Calculations on SiH3N(CH3)2 adsorbed on Co/Si-terminated CoSi(100) precovered with 3.4 CO per nm² (1.17 nm² cell) with rev-vdW-DF2 (remark: an adsorbed state may be short-lived; it may split as it lands) yield a longest Si-H bond length in the adsorbate of 1.89 angstrom. Calculations on SiH3CH3* on Si-terminated C54-TiSi2(111) with 1.7 preadsorbed C6H6* per nm² (slab cell with a surface area of 1.82 nm²) with rev-vdW-DF2 (remark: an adsorbed state may be short-lived) yield a longest Si-H bond length in the adsorbate of 1.89 angstrom.